First-principles data

alpha-aluminum oxide, interstitial Ta, charge +2, spin 1/2, about Ci symmetry, nucleus: O with 4 Al at 1.88 to 2.20 Å and 1 Ta at 2.11 Å, 2.11 Å from the atom with the most spin, mean of 2 alike; r²SCAN on HSE06 geometries (remark: this charge is never the stable one; in a test radical the isotropic part was over 25% off the all-electron value); isotropic ¹⁷O hyperfine coupling a: -3.83 MHz; axial ¹⁷O hyperfine coupling b (A∥ = a + 2b): -5.49 MHz